Within HSE06 (relaxed in HSE06), interstitial molecular O2 in amorphous gallium zinc oxide (Ga:Zn = 1:2) (remark: a learned potential made the glass; not checked against measurements, and a related check on crystals missed) is found to have a standard deviation over sites beside voids of the effective correlation energy U of 0.26 eV.